Calculated properties

Calculations on gas-phase elimination of an atomic hydrogen anion from SiH3Br⁻ to leave SiH2Br with ωB97M-V//ωB97X-D3(BJ) (remark: not checked against measurements; the ion is at best metastable) yield a dissociation energy at 0 K of 3.08 eV.
Calculations on the gas-phase dissociation Te(vinyl)Cl⁻ → TeCl + C2H3⁻ with ωB97M-V//ωB97X-D3(BJ) (remark: not checked against measurements) yield a dissociation energy at 0 K of 3.50 eV.